Calculated properties

Q: What does GGA-PBEsol give for wz-AlN with Sc on 16.7% of all cation sites, ordered into alternate cation layers along c (unstrained Al$_{40}$Sc$_8$N$_{48}$ supercell) (remark: the same calculation in r2SCAN+rVV10 missed its lab check)?
A: The optical permittivity perpendicular to c is 5.01 and the optical permittivity along c is 5.21.